[GGA-PBEsol] MgCdHg2Se4 [R3m], R3m order with 30% unlike pairs: E_f = -0.5 eV per atom